Simulation summary

| Compound | Case | Method | Wiberg index W_Ca–F | Wiberg bond order of the Ca–hydroxide bond | WBI_min(Ca–OH2) | Largest Ca–water Wiberg bond order |
|---|---|---|---|---|---|---|
| [CaF(OH)(H₂O)₆] dissolved in water | distorted square antiprismatic, singlet | ωB97M-V/SMD//B3LYP-D4 with no outer waters | 0.06 | 0.06 | 0.04 | 0.06 |